Calculated properties

Task: estimate the DFT-PBEsol result for the (010) face of orthorhombic iron tetraboride (FeB4) in Pnnm (5.3 Å film) (remark: doubtful).
Answer: mean nearest-neighbour distance 1.730 Å, height difference between the highest and lowest nuclei in the film 4.645 Å and min. internuclear distance 1.620 Å

Q: What does DFT-PBE give for the (010) surface of HfZrTiN3 in Imm2 (4.5 Å film)?
A: The mean nearest-neighbour distance is 2.172 Å, the height difference between the highest and lowest nuclei in the film is 2.506 Å and the min. internuclear distance is 2.151 Å.

Task: estimate the DFT-PBEsol result for the (110) orthorhombic Fe2PtNi surface in Pmmm (8.5 Å film).
Answer: mean nearest-neighbour distance 2.474 Å, height difference between the highest and lowest nuclei in the film 6.389 Å and min. internuclear distance 2.426 Å

Task: estimate the PBE+D3(BJ) result for a freestanding sheet of O1-nickel dioxide in P-3m1 (2 layers).
Answer: mean nearest-neighbour distance 1.880 Å, vertical height h between the lowest and highest atoms 6.358 Å and mean layer spacing 4.464 Å